* initially bare NiAl(110), after adsorbing 4.3 Cl per nm², 0.92 nm² cell: r²SCAN+rVV10 (remark: this method missed its lab check on level shifts) Φ 4.90 eV, work function change upon surface modification 0.03 eV
* amorphous In-Ga-Zn oxide (In:Ga:Zn = 2:1:1), In atom (neighbours O at 2.03, 2.17, 2.18, 2.18 and 2.20 Å; nearest metal Zn at 2.77 Å; 2.17 Å from the defect) at an O vacancy (charge +1; the missing O was bonded to 1 In, 1 Ga and 1 Zn; nearest metals Zn at 1.7 Å, Ga at 2.0 Å, In at 2.2 Å, Ga at 2.8 Å and Zn at 3.5 Å): DFT-r2SCAN (remark: a learned potential made the glass; it may ionize in a larger cell; this form is never the stable one in HSE06) s-orbital spin population in the atom's PAW sphere 0.017 electrons, spin-up minus spin-down p occupancy of the atom's PAW sphere 0.028 electrons, l = 2 spin population in the atom's PAW augmentation sphere 0.016 electrons